DFT results

[HSE06 hybrid DFT] ilmenite CdSnO3 (R-3), neutral Cd interstitial, 40-atom cell: calculated widest DOS gap near the Fermi level E_F = 2.130 eV, calculated HOMO-LUMO energy gap ΔE_HL = 0.000 eV; vs lab value: undoped CdSnO3 (ilmenite, R-3): band gap 3.07 eV
[HISS] orthorhombic nickel monosilicide (Pmmn), gallium on the nickel site (Ga_Ni), site fraction 1/16: average DOS within approximately ±0.4 eV of the Fermi level = 0.253 states/eV per atom
[DFT (PBEsol)] Co2Pd9Au (P4/mmm), Mn substituting for Co, 1 in 8: energy of substitution = -0.98 eV
[r2SCAN+rVV10] monoclinic Ba5CrN5 (C2/m), cesium on the barium site (Cs_Ba) (site 2 of 4), site fraction 1/20: cell spin magnetic moment = 1 Bohr magnetons, maximum site-projected spin moment = 0.040 Bohr magnetons
[r2SCAN meta-GGA] monoclinic Sc4NS (C2/m), chlorine on the nitrogen site (Cl_N), site fraction 1/6: a = 11.02 Å, lattice constant b = 3.420 Å, lattice parameter c = 6.056 Å, average bond length at the dopant site (6 nearest neighbors) = 2.529 Å, per-atom volume change ΔV/V_0 = 1.782 %
[r2SCAN+SOC] tetragonal Ta3Nb4(110) slab (I4/mmm), 4.6-Å-thick slab (remark: doubtful: it includes the strain energy of another functional's geometry): surface energy σ = 2.37 J/m²
[DFT-LDA] orthorhombic LiSrAs(010) slab (Pnma), 11.2-Å-thick slab (remark: doubtful: it includes the strain energy of another functional's geometry): surface energy σ = 0.83 J/m²
[DFT (PBEsol)] monoclinic InGa3Al2P6(100) slab (C2), 5.9-Å-thick slab: IP = 5.58 eV
[r2SCAN meta-GGA] trigonal BaGaGeH(11-20) slab (P3m1), 8.6-Å-thick slab: EA = 2.99 eV
[r2SCAN meta-GGA] KNa3O2 (Imma) (remark: doubtful): hole effective mass m_h* harmonically averaged over directions = 4.995 m_0
[r2SCAN meta-GGA] orthorhombic Zr3HfTi2Pd6 (Cmmm): ΔE_f = -0.59 eV atom⁻¹
[HSE06 hybrid DFT] trigonal BaAlSnH(11-20) slab (P3m1), 6.9-Å-thick slab: z_max − z_min of the slab's atomic positions = 6.587 Å, smallest interatomic separation = 1.653 Å
[r2SCAN meta-GGA] tetragonal Ba2PdCu3Sb4 (P-4m2): a = 4.723 Å, lattice parameter c = 10.70 Å
[SevenNet-l3i5 (machine-learned potential)] rhombohedral Ba3CaRh8In4 (R-3m): volume = 25.2 A^3/atom
[r2SCAN meta-GGA] tetragonal Fe2PtNi (I4/mmm), aluminum on the iron site (Al_Fe), site fraction 1/16: average DOS within approximately ±0.4 eV of the Fermi level = 0.574 states/eV per atom, spin polarization near the Fermi level = -56.64 %, maximum site-projected spin moment = 3.159 Bohr magnetons
[r2SCAN+SOC] monoclinic TiTa2Nb2(110) slab (C2/m), 4.3-Å-thick slab: average DOS within approximately ±0.2 eV of the Fermi level = 1.340 states/eV per atom
[DFT (PBEsol)] monoclinic Ag3Cu4(010) slab (Cm), 4.1-Å-thick slab: average DOS within approximately ±0.2 eV of the Fermi level = 0.318 states/eV per atom
[TM] tetragonal Ti3Ni4As4 (I-42m), tin on the arsenic site (Sn_As) (site 2 of 2), site fraction 1/12 (remark: doubtful: it includes the strain energy of another functional's geometry): energy of substitution = 1.35 eV
[DFT (PBEsol)] RbNaPb2As2 (P3m1) (remark: without LO-TO splitting): highest phonon wavenumber at q = 0 (without LO–TO splitting) = 183 cm⁻¹
[vdW-DF3-opt2] NbRhCuIn (F-43m), (110) surface, 8.9 Å film (remark: doubtful: it includes the strain energy of another functional's geometry): surface energy σ = 1.84 J/m²
[DFT (PBEsol)] monoclinic Rb5Cl4I(100) slab (C2/m), 13.6-Å-thick slab: surface energy σ = 0.23 J/m²
[DFT (PBEsol)] K2In2IBr5 (P1) (remark: doubtful): average electron effective mass = 0.38 m_0
[DFT-LDA] monoclinic Y3In3SeS5 (Cm) (remark: doubtful: it includes the strain energy of another functional's geometry): formation energy referenced to the R3m phases of YInSe2 and YInS2 = 0.527 meV per atom
[HSE06 hybrid DFT] orthorhombic Zr2VGe6 (C222): calculated energy band gap = 0.00 eV
[DFT (PBEsol)] orthorhombic Cs4Pb2Cl4IBr3 (Amm2): volume = 40.6 A^3/atom
[HISS+SOC] monoclinic lanthanum diarsenide(001) slab (P21/c), 10.2-Å-thick slab: calculated energy band gap = 0.86 eV
[r2SCAN meta-GGA] MnAl6 (Cmcm): average DOS within approximately ±0.4 eV of the Fermi level = 0.306 states/eV per atom
[DFT-LDA] tetragonal K2NaScF6(100) slab (I4/m), 11.9-Å-thick slab: calculated E_g^dir = 4.797 eV
[WC] monoclinic Sr4SnPbS6 (C2) (remark: doubtful): average electron effective mass = 0.66 m_0
[PET-OMat-S+D3(BJ) (machine-learned potential)] monoclinic Cs4HClBr2 (P2/m), iodine on the bromine site (I_Br) (site 2 of 2), site fraction 1/8: energy of substitution = 0.48 eV
[HSE06 hybrid DFT] monoclinic ScPb2BiO6(010) slab (P21/c), 11.7-Å-thick slab: calculated energy band gap = 2.42 eV
[HSE06 hybrid DFT] cubic Mg4TeS3O16 (P-43m): calculated energy band gap = 5.53 eV